Calculated properties

crystal, symmetry, system, theory, work function [eV]
trigonal BaYPd2Ga2(11-20) surface, "P-3m1, No. 164", 4.5 Å thick, r2SCAN+SOC, 3.3